{"formula": "monoclinic ScOF", "sg": "P21/c", "xc": "vdW-DF3-opt2", "calculated band-gap energy [eV]": 4.50}
{"formula": "Al2Mg2Se5", "sg": "P-3m1", "xc": "r²SCAN, of the electrons alone, at long wavelengths", "birefringence δ": 0.038, "index of refraction": 2.318}